r²SCAN+U+rVV10 gives NaAgMnBr6 (P312) a quadrupole coupling size (Br) of 220 MHz and a highest NQR line (Br) of 124 MHz.
r²SCAN+rVV10 gives C9H7NOS2 (P2_1/c, No. 14) a quadrupole coupling size (N) of 3.32 MHz and a highest NQR line (N) of 2.61 MHz.
r2SCAN predicts that Sc3Ag4Ge2 (P-62m, No. 189) has a quadrupole coupling size (Ge) of 32.9 MHz and a highest NQR line (Ge) of 5.48 MHz.
r²SCAN+rVV10 predicts that AmScSb (P4/nmm, No. 129) has a quadrupole coupling size (Sb) of 28.9 MHz and a highest NQR line (Sb) of 8.67 MHz.
r²SCAN+rVV10 gives (XeF2)(N2O4) (P-1) a quadrupole coupling size (N) of 1.46 MHz, a highest NQR line (N) of 1.20 MHz, a field gradient Vzz (F) of 23.4 ×10²¹ V/m² and a field gradient's asymmetry (F) of 0.01.
r2SCAN predicts that Mg3In (P63/mmc) has a quadrupole coupling size (In) of 10.5 MHz and a highest NQR line (In) of 1.75 MHz.
r2SCAN gives TiV2S4 (C2/m) a quadrupole coupling size (V) of 1.42 MHz and a highest NQR line (V) of 0.279 MHz.
r²SCAN+rVV10 gives C11H8Cl2N2OS (P-1) a quadrupole coupling size (S) of 28.1 MHz and a highest NQR line (S) of 14.7 MHz.
r2SCAN predicts that HfZrTiNi2Pd2As4 (Pm, No. 6) has a quadrupole coupling size (Zr) of 16.9 MHz, a highest NQR line (Zr) of 4.94 MHz, a field gradient Vzz (Ti) of -1.43 ×10²¹ V/m², a field gradient's asymmetry (Ti) of 0.01, a quadrupole coupling size (Ti) of 8.51 MHz and a highest NQR line (Ti) of 1.82 MHz.
r2SCAN predicts that CaPa2MoO8 (Cmmm, No. 65) has a quadrupole coupling size (Mo) of 3.89 MHz and a highest NQR line (Mo) of 1.09 MHz.
r2SCAN predicts that LaZr2Co9 (R-3m, No. 166) has a quadrupole coupling size (Zr) of 13.2 MHz and a highest NQR line (Zr) of 3.95 MHz.
r2SCAN predicts that Zr5BBi3 (P6_3/mcm, No. 193) has a quadrupole coupling size (Bi) of 316 MHz and a highest NQR line (Bi) of 50.9 MHz.